Simulation summary

According to r2SCAN-D4/SMD//B3LYP-D4, the aqueous oxidation of the Si-H bond of Si(OSiH3)3-H (a cluster model of silicon's native oxide) by H2O2 (1 M etchant, +3 explicit H2O, multi-step oxidation) (remark: this method missed its lab check; in ωB97M-V/SMD it lies below a neighboring minimum, so is no barrier from that side) has a relative Gibbs free energy of TS1 (Si-O bond forming and 2 H transfers, 25 °C, separated reactants set to zero) of 62.0 kJ mol⁻¹. According to r2SCAN+rVV10, layered hexagonal (held flat) AlN with Sc on 25% of the cation sites (clamped to the wurtzite phase's (0001) plane at -1% biaxial strain, one quasi-random Al36Sc12N48 cell) (remark: not checked against measurements) has an energy referenced to the wurtzite film of 356.4 meV per formula unit. At the PBEsol + Boltzmann transport with a constant mean free path level, tetragonal AlNaSi (P4/nmm) (geometry optimized at the r²SCAN level) (remark: the same calculation in r2SCAN missed its lab check; so anisotropic that a polycrystal's value can lie far from the mean) shows a 1/(e·abs(mean RH)) at 295 K of 0.0977 ×10²² cm⁻³ and a Hall mobility per nm of mean free path at 295 K of 11.1 cm² V⁻¹ s⁻¹. At the ωB97M-V//ωB97X-D3(BJ) level, the gas-phase dissociative electron attachment e⁻ + InMe2(OPh) → InMe(OPh)⁻ + CH3 (remark: not checked against measurements) shows a thermochemical threshold at 0 K of 0.50 eV. According to transition-state theory on rev-vdW-DF2//r2SCAN+rVV10, the reaction Ru(tmm)(CO)3 → Ru(tmm)(CO)2* + CO* (Ru(tmm)(CO)3 = tricarbonyl(trimethylenemethane)ruthenium) at a full inhibitor layer of isopropanol (bound by iPrOH → C3H7O* + ½ H2; 3.8 per nm²), less one molecule per cell, on clean Ru(0001) surface (in-plane cell area 1.57 nm², pressure of the gas 10 Pa) (remark: not checked against measurements; an unconfirmed saddle; the inhibitors move aside, over an unknown barrier; with estimated vibrations) has an Arrhenius activation energy at 250 °C, relative to the adsorbed state of 0.25 eV, a common logarithm of the forward reaction rate coefficient (per second, from the adsorbed state) at 250 °C of 10.7, a log10 kr (reverse reaction, kr in s⁻¹) at 250 °C of 10.2 and a log10 of forward reaction events per site per second at 250 °C, disregarding the reverse reaction of 4.2. According to r2SCAN+rVV10, F adatom on free-standing phosphorene has a q at EF = E_VBM + Eg/2 of 0.00 e. At the r2SCAN meta-GGA level, the 30° basal-plane Shockley partial in hexagonal InN (P6_3mc) (Burgers vector 1/3⟨1-100⟩, line along ⟨11-20⟩, glide plane (0001), core structure: glide set, unreconstructed, dipole array with cores 17 Å apart) (remark: the same calculation in HSE06 missed its lab check; the cell has little or no gap, so it may not be converged; bands overlap or are partly filled) shows an energy of the highest occupied state above the bulk valence band maximum, taken over both cores, for a bulk band gap of 0.08 eV of 0.78 eV and an E_LUMO − E_VBM(bulk), lowest over both cores (bulk Eg = 0.08 eV) of 0.84 eV. At the HISS level, an In vacancy with added H near the interface of amorphous Al2O3 on amorphous In3GaZn2O8 (2.3 Å into the amorphous In3GaZn2O8 from interface 1) (remark: one site in one model; the glass itself may hold the carrier; the defect moves or rebonds away from this site; includes a wider rearrangement of the stack; the same calculation in HSE06 missed its lab check) shows a thermodynamic transition level ε(0/-2) relative to the valence band maximum of amorphous In3GaZn2O8 of 2.21 eV. According to HSE06 hybrid DFT, Bi_Sn defect in a free-standing 1T-SnS2 monolayer (remark: not checked against measurements) has a q = 0 formation energy w.r.t. solid Bi and α-Sn of 1.64 eV. According to HSE06-D3(BJ)//r2SCAN+rVV10, the reaction O-[C4H12NSi]* + MoO2Cl2 → O-MoOCl2(O[C4H12NSi])* at a full inhibitor layer of bis(dimethylamino)dimethylsilane (bound by SiMe2(NMe2)2 + H* → SiC4H12N* + C2H7N; 2.1 per nm²), less one molecule per cell, on amorphous SiO2 with 4.1 OH per nm² (1.45 nm² cell) (remark: not checked against measurements; one patch of a glass that a learned potential made; the reference layer relaxed to a lower form; the slab has a lower form) has a reaction energy to the adsorbed products, relative to the separated reactants of -0.39 eV. At the rev-vdW-DF2 level, In-substitutional Ge in freestanding ML InSe (remark: a lower bound, as the guest's own compounds aren't counted; not checked against measurements) shows a formation energy of the neutral defect under In-rich conditions, with μ_Ge referenced to diamond-structure Ge of 1.27 eV and a formation energy of the neutral defect under Se-rich conditions, with μ_Ge referenced to diamond-structure Ge of 0.38 eV. According to DD-RSH-CAM, niobium at the silicon position in α-Si3N4 (P31c) (6c Wyckoff site, 4 N neighbors, mean distance 1.74 Å) (remark: this method missed its lab check on levels) has a luminescence band width at room temperature for capture of an electron by the defect with charge +1 of 0.69 eV. At the rev-vdW-DF2 level, AlFI3(ads) on RhAl(110) with Al/Rh termination (remark: an adsorbate has partly split; some starts fell apart, so it may be short-lived) shows a shortest Al–Rh bond length between adsorbate and surface of 2.51 Å, a d_min(Al_ads-Al_surf) of 2.80 Å, a shortest F–Al bond length between adsorbate and surface of 1.98 Å, a shortest I–Rh bond length between adsorbate and surface of 2.75 Å, a shortest I–Al bond length between adsorbate and surface of 2.93 Å and a length of the Al–F bond in the adsorbed state of 1.80 Å. At the detailed balance with unit sticking on rev-vdW-DF2 level, SiH3CH3(ads) on W(110) (remark: this method missed its lab check on binding energies) shows a log10 k_des(200 °C) in s⁻¹ of -13.6, a log10 k_des(300 °C) in s⁻¹ of -8.3 and a log10 k_des(400 °C) in s⁻¹ of -4.7. According to B2GP-PLYP-D3(BJ)//ωB97X-D3(BJ), gaseous In(allyl) (name: (allyl)indium) (remark: not checked against measurements; a structure keeps a stray imaginary mode) has a vertical ionisation energy (VIE) of 7.47 eV, an adiabatic ionization energy (AIE) of 6.86 eV, a VEA of 0.08 eV and an EA (adiabatic) of 0.18 eV. According to r2SCAN-D4/SMD//B3LYP-D4, the bond-breaking attack of two HF on the Si–Si bond of the Si model cluster Si(SiH3)F2-SiH3 in water (associative route in 1 M pre-associated etchant with 3 extra explicit solvent waters) (remark: this method missed its lab check; the change with temperature is unreliable) has a log10 k (Eyring, per bond, k in s⁻¹, 80 °C, 1 M preassociated etchant) of -1.0. At the RPBE level, the C54 TiSi2 105° (3 -1 -4)/(-1 -5 4) asymmetric GB (axes labelled so that a < b < c) (remark: not checked against measurements) shows a grain boundary energy per unit area of 1.36 J m-2. According to ωB97M-V/SMD//B3LYP-D4, the reaction of the OH⁻ anion with Si(OH)2F–OSi(OH)3 (model compound for SiO2) that cleaves the Si–O linkage in water (microsolvated by 4 extra waters, 1 mol/L etchant, associative route) (remark: this method missed its lab check) has a gas-phase electronic component of the free-energy barrier at 25 °C of 74.9 kJ mol⁻¹, a continuum solvation correction ΔΔG_solv to the free-energy barrier at 25 °C of -36.4 kJ mol⁻¹, a zero-point energy contribution to the Gibbs free energy of activation at 25 °C of -4.1 kJ mol⁻¹, a thermal enthalpy correction to ΔG‡ (excluding ZPE) at 25 °C of -0.3 kJ mol⁻¹ and a contribution of the entropy of activation to ΔG‡ at 25 °C (−TΔS‡) of 1.9 kJ mol⁻¹. According to r2SCAN+rVV10, a restructured, hydroxylated h-La2O3(0001) surface bearing OH, after OH-to-Br exchange at 0.8 sites per nm² (simulation cell with a 1.20 nm² cross-section parallel to the surface) has a change in the vacuum level from the unmodified surface, with potentials aligned deep in the slab of 0.39 eV. At the PBE0-D3(BJ)//ωB97X-D3(BJ) level, the gas-phase electron-impact dissociative ionization SiCl2I2 + e⁻ → Cl⁺ + SiClI2 + 2e⁻ (remark: not checked against measurements) shows a thermochemical threshold at 0 K of 17.27 eV. According to ωB97X-D3(BJ), gaseous Co(CO)2(NO)(N2)⁺ (doublet, cation of: dicarbonyl(dinitrogen)(nitrosyl)cobalt) has a Hirshfeld charge on Co of 0.24 e, a net Hirshfeld charge of each carbonyl (CO) ligand of 0.18 e, a Hirshfeld charge on the nitrosyl ligand of 0.20 e, a Hirshfeld charge on the dinitrogen ligand of 0.20 e, a Hirshfeld atomic spin population of cobalt of 1.75 and a Hirshfeld spin population on each CO ligand of 0.01. At the r2SCAN ΔSCF on r2SCAN+rVV10 geometries level, a C atom (bonded to 3 H and Si; one of 3 alike) of intact adsorbed SiMe3Cl on InGaZnO4 (amorphous, 6.9 surface OH per nm²) (adsorbate coverage of 0.86 per nm²) (remark: its lab check passed, but had no case like this; one small patch, and a learned potential made the glass; the surface is metastable, as it has a lower form; partly dissociated, with a bond stretched by over 18%; at best metastable, as a reacted form is lower) shows an EB(C 1s) (adsorbate-free surface E_vac = 0, calibrated to one experimental line) of 288.74 eV. According to HSEsol, an iron interstitial in wurtzite GaN (global-minimum configuration found for each charge state) (remark: not checked against measurements) has a charge-state transition level (+3/+2) referenced to the VBM of 0.13 eV, a pressure coefficient of the (+3/+2) transition level relative to the valence band maximum of -13 meV/GPa and a linear pressure coefficient of E_CBM − ε(+3/+2) of 50 meV/GPa. At the r2SCAN meta-GGA level, an In atom (bonded to 6 O; 3.74 Å from the defect) at an O vacancy (charge +2; the missing O was bonded to 1 In, 1 Ga and 2 Zn; nearest metals Zn at 1.7 Å, In at 2.3 Å, Ga at 2.5 Å, Zn at 3.1 Å and Zn at 3.3 Å) in amorphous indium gallium zinc oxide with an atomic ratio of In:Ga:Zn = 1:1:2 (remark: such values missed their lab check, which had only other elements; a learned potential made the glass; includes a lasting rearrangement of the glass) shows an indium-115 quadrupolar coupling C_Q of 74 MHz and a ηQ of 0.33.